First-principles data

When B on Si's site next to F on O's site in HfSiO4 [I41/amd] (charge +1, spin 1/2, about Cs symmetry, nucleus: O with 1 B at 1.35 Å and 2 Hf at 2.19 to 2.31 Å, 2.41 Å from the atom with the most spin, mean of 2 alike) is calculated with HSE, the isotropic ¹⁷O hyperfine constant A_iso is -4.44 MHz, the anisotropic ¹⁷O hyperfine coupling constant b (A∥ = a + 2b) is -12.5 MHz, the ¹⁷O quadrupole coupling constant is -3.39 MHz, the quadrupolar asymmetry parameter η_Q is 0.51, the integrated spin magnetization in the atom's Voronoi volume is 0.071 electrons and the integrated s spin density inside the atomic PAW sphere is 0.001 electrons. When the vacancy-Al pair (V_O–Al_Zr) in ordered Hf0.5Zr0.5O2 [Pc] (polar orthorhombic phase, Hf and Zr in alternate (001) planes, charge 0, spin 1/2, on the O site with 2 Hf and 2 Zr at a mean 2.19 Å, about C1 symmetry, nucleus: O with 2 Hf at 2.11 to 2.19 Å and 2 Zr at 2.19 to 2.36 Å, 4.11 Å from the atom with the most spin) is calculated with HSE, the isotropic ¹⁷O hyperfine constant A_iso is -7.74 MHz, the anisotropic ¹⁷O hyperfine coupling constant b (A∥ = a + 2b) is -2.84 MHz, the integrated spin magnetization in the atom's Voronoi volume is 0.050 electrons, the integrated s spin density inside the atomic PAW sphere is 0.001 electrons and the p-projected spin magnetization within the atom's PAW sphere is 0.009 electrons. We ran PBEsol on HSE06 geometries on Co on Zr's site in monoclinic ZrO2 [P21/c] (charge -1, spin 2, about C1 symmetry, nucleus: O with 3 Zr at 2.11 to 2.21 Å and 1 Co at 2.33 Å, 2.33 Å from the atom with the most spin) and found that its isotropic ¹⁷O hyperfine constant A_iso is -7.94 MHz, its anisotropic ¹⁷O hyperfine coupling constant b (A∥ = a + 2b) is -2.44 MHz, its ¹⁷O quadrupole coupling constant is -1.44 MHz and its integrated spin magnetization in the atom's Voronoi volume is 0.052 electrons. When the Cu-Si pair (Cu_i–Si_Hf) in monoclinic HfO2 [P2_1/c] (charge 0, spin 1/2, about C1 symmetry, nucleus: O with 1 Cu at 2.08 Å and 3 Hf at 2.11 to 2.17 Å, 2.08 Å from the atom with the most spin) is calculated with r2SCAN on HSE06 geometries (remark: in a test radical the isotropic part was over 25% off the all-electron value), the isotropic ¹⁷O hyperfine constant A_iso is -53.7 MHz and the anisotropic ¹⁷O hyperfine coupling constant b (A∥ = a + 2b) is -7.85 MHz.